Simulation summary

Calculations on the point defect Pb_Mg in Ca3MgN in Pm-3m (substitution level 1/8) with vdW-DF-cx (remark: doubtful: it includes the strain energy of another functional's geometry) yield a substitution energy E_sub of -2.0 eV.

Calculations on Cd3Hg9S10Se2 in Pm with PET-OMAD-S (machine-learned potential) yield a ΔE_f of -0.3 eV per atom.

With LDA, we obtain for Au substituting for Mg in Mg2C3 in C2/m (1 in 16) a calculated widest band gap in the vicinity of the Fermi level of 0.753 eV and a calculated gap between the highest occupied and lowest unoccupied levels of 0.000 eV.

Calculations on the (001) facet of Fe4Pd4Ni in I4/mmm (film thickness 5.4 Å) with r²SCAN yield an average nearest-neighbour interatomic distance of 2.536 Å, a geometric slab thickness excluding atomic radii of 3.736 Å and a shortest interatomic contact of 2.456 Å.

Calculations on the point defect Sb_Ge (site 1 of 2) in Al2Ge2O7 in P2_1/m (substitution level 1/8) with LDA (remark: doubtful: it includes the strain energy of another functional's geometry) yield a substitution energy E_sub of 2.4 eV.

With WC, we obtain for Au5SiSb in P4/mmm (remark: doubtful) a density of states within about 0.4 eV of the Fermi energy of 0.282 states/eV per atom.

Calculations on SrLa5In6 in Immm with r²SCAN yield a ΔE_f of -0.6 eV per atom.

With HSE06, we obtain for V5Al in Cmmm a cell volume per atom of 13 A^3/atom.

Calculations on the (010) facet of Mo2N3 in Cm (film thickness 17.1 Å) with vdW-DF2 (remark: doubtful) yield an E_vac − E_F of 4.7 eV.

With BLYP, we obtain for BaSr2RuSb2O6 in P3m1 a density of states within about 0.4 eV of the Fermi energy of 0.346 states/eV per atom.

With PBEsol, we obtain for the (100) facet of FeIrB in Fdd2 (film thickness 8.4 Å) an E_vac − E_F of 5.0 eV.

Calculations on As substituting for S in Rb2NiS2 in Immm (12.5% As) with PBEsol yield a net spin magnetisation per cell of 1 Bohr magnetons and a maximum local spin moment of 0.255 Bohr magnetons.

With PBEsol, we obtain for the (11-20) facet of IrCo7 in R-3m (film thickness 3.8 Å) a density of states within about 0.2 eV of the Fermi energy of 1.576 states/eV per atom, a DOS spin polarization near E_F of -61.32 % and a maximum local spin moment of 1.932 Bohr magnetons.

Calculations on InGa4P5 in I-4m2 with PBEsol yield an aggregate shear-wave velocity V_S of 3.318 km s⁻¹ and a θ_D from the mean sound velocity of 397.3 K.

With PBEsol, we obtain for MgSnGe2O7 in C2 a ΔE_f of -1.9 eV per atom.

With HSE12, we obtain for the (100) facet of Zr2PtSi2 in Immm (film thickness 3.8 Å) (remark: doubtful) an E_vac − E_F of 3.7 eV.

Calculations on the (001) facet of Sr2Bi3 in Pnna (film thickness 13.1 Å) with PBEsol (remark: doubtful: the cells may differ in a second way, such as a distortion that only some of them made, so their differences needn't come from the stated change) yield a surface formation energy of 0.7 J/m^2.

With HSE06, we obtain for the (110) facet of Ru3Ir2NiAl2 in P4/mmm (film thickness 3.9 Å) a density of states within about 0.2 eV of the Fermi energy of 1.038 states/eV per atom.

With vdW-DF-cx, we obtain for N substituting for O in anti-CdI2-type Ti2O in P-3m1 (25% N) (remark: doubtful: the average over energy may be far from the value at the Fermi level itself, and can even change the other way) a density of states within about 0.4 eV of the Fermi energy of 0.514 states/eV per atom.

With r2SCAN+D3(BJ)-ATM, we obtain for La2ScInO6 in P2_1/c an electron band mass of 0.63 m_e.

Calculations on PtAg2Cu5 in Cm with r²SCAN yield a density of states within about 0.4 eV of the Fermi energy of 0.308 states/eV per atom.

Calculations on ordered Hg0.625Zn0.375Te in P1 with r²SCAN yield a lattice parameter along the a axis of 4.512 Å, a unit-cell edge length b of 10.13 Å and a cell parameter along the c axis of 11.96 Å.

With HSEsol, we obtain for Cd2HgS2Se in Imm2 a calculated E_g^dir of 1.036 eV.

Calculations on the (010) facet of Y6C2N in C2/m (film thickness 5.3 Å) with PBEsol yield a density of states within about 0.2 eV of the Fermi energy of 1.341 states/eV per atom.

With r2SCAN+rVV10, we obtain for the point defect Hf_Zr in 1T-ZrTe2 in P-3m1 (substitution level 1/9) a density of states within about 0.4 eV of the Fermi energy of 0.246 states/eV per atom.

With r2SCAN+SOC, we obtain for Pb substituting for Hf (3-fold site) in Sc2Hf3N4 in P-3m1 (1 in 12) a density of states within about 0.4 eV of the Fermi energy of 0.267 states/eV per atom.

With HSE06, we obtain for the (11-20) facet of ScRu2CoGa4 in R-3m (film thickness 10.6 Å) an E_vac − E_F of 4.5 eV.

With EAM (force field), we obtain for Ti3Fe2Al in P4/mmm (remark: doubtful: it relaxed to a cell whose proportions differ from the given one's by over 8%) an elastic stiffness c44 of 57.88 GPa, a ν_H of 0.338, a longitudinal acoustic velocity (polycrystalline average) of 4.973 km s⁻¹, an aggregate shear-wave velocity V_S of 2.462 km s⁻¹ and a θ_D from the mean sound velocity of 331.7 K.

Calculations on the neutral point defect Sn_Pt (site 1 of 2) in a sheet of SnPt3S8 (supercell size: 36 atoms, reference: pure elements) with PBEsol yield a ΔE_f of -0.3 eV.

With PBEsol, we obtain for Hg substituting for Ga in delafossite CuGaO2 in R-3m (14.3% Hg) a net spin magnetisation per cell of 1 Bohr magnetons and a maximum local spin moment of 0.110 Bohr magnetons.

With HSEsol, we obtain for the (11-20) surface of MgCdSe2 in R-3m (3.9 Å film) a conduction band minimum below the vacuum level of 3.9 eV.

With r²SCAN, we obtain for the neutral point defect Sb_P (site 5 of 5) in In4Al4P5Sb3 in Pm (64-atom simulation cell) a mean outward NN displacement Δr around the defect of 0.208 Å and a maximum host-atom displacement of 0.227 Å.